Calculated properties

Calculations on Fe$_6$GaSi [P4/mmm, no. 123] (at p = 10 GPa) with PBEsol yield a density of states within about 0.2 eV of the Fermi energy of 0.692 states/eV per atom, a spin polarisation near the Fermi level of -30.95 % and a maximum atom-resolved spin moment of 2.223 Bohr magnetons. With PBEsol, we obtain for rutile ruthenium dioxide ((001) in-plane biaxial strain of -1.2%) a density of states within about 0.2 eV of the Fermi energy of 0.538 states/eV per atom, a strain energy per atom of 4.342 meV/atom and an avg. in-plane stress (+ = tension) of -5.418 GPa.